HSE06 ΔSCF on r²SCAN geometries predicts that an O atom (of a hydroxyl; neighbours Ga at 2.15 Å (which has 3 O), In at 2.30 Å (5 O), In at 2.40 Å (6 O); H at 0.973 Å; 0.97 Å from the defect) at interstitial H (charge -1; as a hydroxyl; nearest metals In at 2.5 Å, Ga at 2.6 Å, Ga at 2.7 Å, In at 2.8 Å and Ga at 2.9 Å) in amorphous InGaZnO4 (remark: a learned potential made the glass; metals trap two of the electrons, and in HSE06 such forms are almost never as stable as charge +1; without the cell's charged background, about 0.2 eV higher per unit of positive charge) has an O 1s BE shift vs. mean O BE of the defect-free film of 1.64 eV.